Calculated properties

compound; space group; case; method; remark; highest phonon wavenumber at q = 0 (without LO–TO splitting) [cm⁻¹]
PbCdSn₂Se₄; No. 10; +1.6% biaxial (001) strain at constant perpendicular cell length; PET-OMAD-S (machine-learned potential); without LO-TO splitting; 141